Formula  Symmetry  Functional  Result
tetragonal MnYAs  P4/nmm, No. 129  DFT-r2SCAN  enthalpy of formation -0.95 eV atom⁻¹
triclinic Cr<sub>2</sub>O<sub>7</sub>As  P1, No. 1  r2SCAN+U  mean atomic volume 14.2 Å³ per atom